Computed values

compound	space group	method	average distance d_avg from Li to the 6 nearest atoms [Å]
NaLi5S6	Amm2	PBEsol	2.627
NaLi5CdBr8	Immm	PBEsol	2.751
NaLiCO3	C2/m	PBEsol	2.357
Co2LiCuO8	Immm	PBEsol	1.936